## Sr2Cu(PO4)2 (#12)
r2SCAN+U results
computed band gap: 2.48 eV

## Zr2P (P4/nmm)
the learned potential PET-MAD, at its own relaxed structure and not DFT's results
volume in a learned potential, at its own relaxed structure: 18.71 Å³ per atom
formation energy in a learned potential, at its own relaxed structures: -1.124 eV per atom
energy above rivals in a learned potential, at its own relaxed structures: 98 meV per atom

## YNiTiS5 (#146)
r2SCAN+rVV10 results
remark: the magnetic order is undecided
largest atomic moment: 0.79 μB
magnetisation: 0.01 T
size of the spin polarisation at Fermi level: 19 %
lead of parallel spins over the best other order: 0.0 meV per magnetic atom

## chromium(II,III) oxide (Cr3O4) (#141), double counting: following, bands: r2scan, kelvin: 600
r2SCAN+DMFT at 600 K results
magnetic ions' share of the states at the poorer edge of that gap: 44 %

## BaCrMoTe4 (Pnma)
DFT-r2SCAN results
volume: 29.5 Å³ per atom

## Zn3AlCrN4 (P2/m)
DFT-r2SCAN results
density: 5.71 g/cm³
energy above competing phases: 97 meV/atom
cohesive energy: 3.90 eV/atom

## NiTiF6 (#162)
r2SCAN+rVV10 results
computed band gap: 3.29 eV

## Cu5MnSe5 (#119)
r2SCAN+rVV10 results
largest atomic moment: 4.13 μB
magnetisation: 0.23 T
size of the spin polarisation at Fermi level: 5 %
lead of parallel spins over the best other order: 4.4 meV per magnetic atom